{"formula": "HZO", "sg": "Pc, no. 7", "case": "N_O defect, on the O site with 2 Hf + 2 Zr neighbours at a mean 2.19 Å, net spin 0 μB at charge +7 and 1 μB at charge +6, in a metastable form at charge +6", "xc": "DD-r2SCAN", "remark": "it has rearranged away from the named sites; one charge is never the lowest (negative U); an unsure charge correction; a lower structure may be missing; such values missed their lab check", "photoluminescence linewidth at 0 K for recombination of a conduction-band electron with the defect in charge state +7 [eV]": 0.46}
{"formula": "non-polar orthorhombic (Pbcn) ZrO2 with N on 3.12% of the anion sites and Cl on 3.12% of the anion sites", "case": "stress-free, Zr32O60N2Cl2 cell", "xc": "r2SCAN+rVV10", "remark": "not checked against measurements", "shortest pseudocubic lattice parameter [Å]": 5.052, "intermediate pseudocubic lattice parameter [Å]": 5.226, "longest edge of the pseudocubic cell [Å]": 5.663}
{"formula": "hydroxylated rutile SnO2(110), with 4.7 terminal OH and 4.7 bridging OH per nm²", "case": "reaction O-H* + WF6 → O-WF5* + HF (first ligand exchange), 1.29 nm² cell", "xc": "ωB97M-V//r2SCAN+rVV10", "remark": "not checked against measurements; sensitive to the slab's thickness", "net reaction energy including product desorption, from separated reactants to separated products [eV]": -0.21, "E(separated products, best site found) − E(separated reactants) [eV]": -0.56, "energy change from separated reactants to products still adsorbed on the surface [eV]": -0.81, "desorption energy of the gaseous product [eV]": 0.61}
{"formula": "amorphous InGaZnO4 with 6.9 OH per nm²", "case": "band of the symmetric N-C stretch of CH3 bonded to N (one mode per cell) at the reacting site before the step O-H* + O-SiMe2(NMe2)* → (O)2SiMe2* + HNMe2 (earlier: SiMe2(NMe2)2 binds at O-H and loses NMe2 as HNMe2), 1.2 nm² cell", "xc": "DFT-PBEsol", "remark": "not checked against measurements; one small patch, and a learned potential made the glass", "IR intensity per cell with the field normal to the surface [km/mol]": 16}
{"formula": "titanium", "sg": "P6_3/mmc, no. 194", "case": "freestanding 1.39-nm-thick (0001)-oriented thin film, 6 atomic layers, 300 K, current along [1-100]", "xc": "PBEsol on rescaled r2SCAN geometries", "remark": "not checked against measurements; functionals differ widely on its moments", "width-normalized ballistic conductance [G₀/nm]": 15.4, "area-specific ballistic conductance G_bal/A [×10¹⁵ S/m²]": 0.870, "(G_bal/A)/(G_bal/A)_bulk": 1.38, "electrical conductivity normalized to the bulk value for the same constant relaxation time": 1.10, "majority-spin fraction of the ballistic conductance [%]": 51}
{"formula": "SiOₓ glass (x = 1.75, simulated as Si40O70)", "case": "reaction Si-O + HCl → Si-Cl + H-O of one molecule with one Si-O bond, at one 1.62 Å bond picked as typical, with the attacked Si bonded to 4 O, and the leaving O to 2 Si at an angle of 127° to the bond", "xc": "transition-state theory on r2SCAN+rVV10", "remark": "not checked against measurements; the glass is a bond-switching model; may be several orders of magnitude too high; rough, as the saddle's unstable mode wasn't resolved; no tunnelling or back reaction", "lg k at 25 °C (rate constant k in s⁻¹, reactant molecule already beside the bond)": -20.3, "log10 per-bond rate (s⁻¹, equilibrated with 1 bar of gas, 25 °C)": -23.5}
{"formula": "silicon vacancy (V_Si) near the interface of SiO2 with (001)-oriented Si0.5Ge0.5 coherently strained to silicon", "case": "0.9 Å into the Si0.5Ge0.5 from interface 1, at a site bonded to 1 Ge + 2 O + 1 Si, Fermi level at the VBM of Si0.5Ge0.5, against Si", "xc": "HISS", "remark": "one site in one model; the defect moves or rebonds away from this site; not checked against measurements", "formation energy, charge state -1 [eV]": 1.91}
{"formula": "first transition state in the aqueous cleavage of the Si-H bond of Si(OSiH3)3-H (a cluster model of silicon's native oxide) by water (helped by ethylenediamine)", "case": "3 further explicit waters, etchant at 1 mol/L, associative path; at this point: Si-O forms and H transfer", "xc": "B3LYP-D4/C-PCM", "abs(ν_imag) [1/cm]": 83, "length of the forming Si–O bond [Å]": 2.200}